Formula & Symmetry & System & Functional & E_vac − E_VBM [eV] \\
\hline
orthorhombic Hf2N2Se & Immm & (100) facet, 3.6-Å-thick slab & HLE16 & 6.20 \\
orthorhombic InAuTe2 & Pccm & sheet, 1 monolayer & HISS & 6.39 \\